PBEsol on HSE06 bands with spin–orbit coupling gives electrons in the conduction band of zincblende ZnTe a maximum phonon energy of 26 meV.
r2SCAN predicts that InTa2Ti2 (I4/mmm, no. 139) has a maximum phonon energy of 31 meV.
r2SCAN predicts that Al3Zr5C (P6_3/mcm, no. 193) has a maximum phonon energy of 81 meV.
r2SCAN gives Zr5SiSb3 (P6_3/mcm, no. 193) a maximum phonon energy of 46 meV.